Simulation summary

Sr3Ni4Sn4 [I-43m] | DFT (r2SCAN) | Vzz(Sr) -10.5 ×10²¹ V/m² | asymmetry parameter η of the Sr EFG tensor 0.00 | magnitude of the Sr quadrupole coupling constant 77.5 MHz | max. NQR freq. (Sr) 12.9 MHz | Vzz(Ni) -0.11 ×10²¹ V/m² | asymmetry parameter η of the Ni EFG tensor 0.00
Ti4Ir2Pt3 [C2/m] | DFT (r2SCAN) | volume per atom 15 Å³/atom
Mo2NCl7 [P-1] | r²SCAN+U+rVV10 | elastic stiffness constant C24 1.5 GPa | elastic stiffness constant C25 -1.2 GPa | elastic stiffness constant C26 7.9 GPa | elastic stiffness constant C34 -1.7 GPa | elastic stiffness constant C35 0.4 GPa | elastic stiffness constant C36 0.5 GPa
BiP2O7 [P2_1] | DFT (r2SCAN) | bismuth 6s occupation number per atom 1.6 | DOS-weighted average of E − EF over occupied Bi 6s states -8.46 eV | bismuth 6p occupation number per atom 1.1 | DOS-weighted average of E − EF over occupied Bi 6p states -5.92 eV | phosphorus 3p occupation number per atom 1.1 | DOS-weighted average of E − EF over occupied P 3p states -5.93 eV
Zr2AgAu [P4mm] | DFT (r2SCAN) | computed band-gap energy 0.0 eV
Sc4Co3Ga [P4/mmm] | DFT (r2SCAN) | 400–700 nm absorption cross section per volume of a sphere in water in the small-particle limit 12 μm²/μm³ | 700–1350 nm absorption cross section per volume of a sphere in water in the small-particle limit 9.0 μm²/μm³
Co2Fe3Cr(PO4)6 [R3] | hybrid DFT (HSE06) | computed direct band gap 0.89 eV
Pt3Te2 [C2/c] | DFT (r2SCAN) | bare intraband plasma frequency ħω_p 3.57 eV | minimum unscreened plasma energy over polarizations 3.14 eV | lowest plasmon energy 15.27 eV | localized surface plasmon resonance quality factor −ε1/ε2 at 633 nm 0.10 | solar absorptance αs (opaque) 41 % | T_vis of a 10 nm film 22 %